DFT results

Task: estimate the r2SCAN0 result for Ba2HfO4 (barium hafnium oxide) (space group I4/mmm, no. 139).
Answer: calculated E_g 5.82 eV

Task: estimate the hybrid DFT (HSE06) result for LiNd4AgO8 (space group Cmmm) (remark: 4f levels left out).
Answer: calculated E_g 2.26 eV

Q: What does DFT (r2SCAN) give for YMgCd intermetallic (space group P-62m, no. 189)?
A: The calculated E_g is 0.00 eV.

Task: estimate the hybrid DFT (HSE06) result for CrGeS3 (space group R-3, no. 148).
Answer: calculated E_g 2.49 eV

Task: estimate the hybrid DFT (HSE06) result for Na2BaGeO4 (space group I-42m).
Answer: calculated E_g 5.29 eV

Task: estimate the r2SCANh result for Bi2Sc4O9 (bismuth scandium oxide) (space group P1, no. 1).
Answer: calculated E_g 3.65 eV

Q: What does DFT (r2SCAN) give for BaV2O6 (barium vanadium oxide) (space group Pbcn, no. 60)?
A: The calculated E_g is 2.38 eV.

Task: estimate the hybrid DFT (HSE06) result for hexagonal La2O3 (space group P-3m1, no. 164).
Answer: calculated E_g 5.29 eV
As measured, it has a band gap of 5.5 eV.

Q: What does r2SCANh give for HfV2O6 (hafnium vanadium oxide) (space group C2/m, no. 12)?
A: The calculated E_g is 2.20 eV.

Q: What does DD-r2SCANH with spin-orbit coupling give for TiSn3O8 (titanium tin oxide) (space group Immm, no. 71)?
A: The calculated E_g is 4.56 eV.

Q: What does hybrid DFT (HSE06) give for Ca2Hf3O8 (calcium hafnium oxide) (space group C2/m, no. 12)?
A: The calculated E_g is 5.82 eV.

Q: What does hybrid DFT (HSE06) give for Sr3Nb2O7 (space group P42/mnm)?
A: The calculated E_g is 0.00 eV.

Q: What does DFT (r2SCAN) give for CuBeGaSe3 (copper beryllium gallium selenide) (space group I-42d, no. 122)?
A: The calculated E_g is 1.41 eV.

Q: What does DD-RSH-CAM with spin-orbit coupling give for RbSbTeO6 (space group Imma, no. 74)?
A: The calculated E_g is 4.81 eV.

Task: estimate the vdW-DF-cx result for Li2WS4 (lithium tungsten sulfide) (space group P-42m, no. 111).
Answer: calculated E_g 1.85 eV

Task: estimate the hybrid DFT (HSE06) result for TlScMo2O8 (thallium scandium molybdenum oxide) (space group P-3m1, no. 164).
Answer: calculated E_g 4.81 eV

Task: estimate the DFT (r2SCAN) result for La3HgO2 (lanthanum mercury oxide) (space group C2/m, no. 12).
Answer: calculated E_g 0.00 eV

Task: estimate the an optimally tuned hybrid with spin-orbit coupling result for ZnBeO2 (zinc beryllium oxide) (space group I-42d, no. 122).
Answer: calculated E_g 5.80 eV

Q: What does hybrid DFT (HSE06) give for ilmenite-type MnSnO3 (space group R-3)?
A: The calculated E_g is 2.39 eV.

Q: What does G0W0 with spin-orbit coupling give for Ba(N3)Cl (space group P2_1/m, no. 11)?
A: The calculated E_g is 7.06 eV.

Task: estimate the DFT (r2SCAN) result for LiMn(PO4)(OH) (space group P-1, no. 2).
Answer: calculated E_g 0.79 eV

Task: estimate the DFT (r2SCAN) result for Ge3AsP2 (space group C2/m, no. 12).
Answer: calculated E_g 1.03 eV

Q: What does DFT (r2SCAN) give for Na2HgGeTe4 (space group I-42m, no. 121)?
A: The calculated E_g is 0.18 eV.

Task: estimate the hybrid DFT (HSE06) result for DySnO3Cl (space group C2/m, no. 12) (remark: 4f levels left out).
Answer: calculated E_g 4.97 eV